| crystal | symmetry | case | theory | density of states within about 0.4 eV of the Fermi energy [states/eV per atom] |
|---|---|---|---|---|
| MgCu2 | P63/mmc | - | rev-vdW-DF2 | 0.366 |
| Y2Cu2Te | P-6m2 | nickel-on-copper substitution (site 2 of 2), sublattice concentration 1/12 | HSE06 | 0.506 |
| CaZn11 | I41/amd | aluminum-on-zinc substitution (site 3 of 3), sublattice concentration 1/22 | r2SCAN | 0.193 |
| Hf2S | P63/mmc | B substituting for S, 1 in 8 | optB88-vdW | 0.447 |